## NbOS (Pm, #6)
r2SCAN meta-GGA results
remark: doubtful: it includes the strain energy of another functional's geometry
alloy formation enthalpy from the R3m parent compounds NbO2 and NbS2: 0.945 meV atom⁻¹